lithium oxide (Li4O3) [R3m] by r²SCAN => volumetric mass density 2.22 g/cm^3, signed distance to the hull of all other phases (positive above) 20 meV per atom, atomisation energy per atom 3.82 eV per atom, density of states at the Fermi level 0.11 per eV per atom